DFT results

Formula & System & Method & Remark & log10 permeability coefficient (mol m⁻¹ s⁻¹ Pa⁻¹) for that cell at 25 °C, dilute gas & log10 permeability coefficient (mol m⁻¹ s⁻¹ Pa⁻¹) for that cell at 200 °C, dilute gas & log10 permeability coefficient (mol m⁻¹ s⁻¹ Pa⁻¹) for that cell at 400 °C, dilute gas & log10 permeability coefficient (mol m⁻¹ s⁻¹ Pa⁻¹) for that cell at 900 °C, dilute gas \\
\hline
low-density amorphous form of SiO2 & one Ne atom, at the bottleneck of one simulation cell, centered 2.95 Å from the nearest atom of the unperturbed glass, shortest guest–host contact Ne···O 2.96 Å & transition-state theory on r2SCAN+rVV10 & not checked against measurements; the glass is a bond-switching model; may be far too high, as there is hardly a barrier; the top is approximate, as no saddle converged; uncertain by an order of magnitude or more; a real film may be far more permeable & -11.4 & -11.7 & -11.9 & -12.0 \\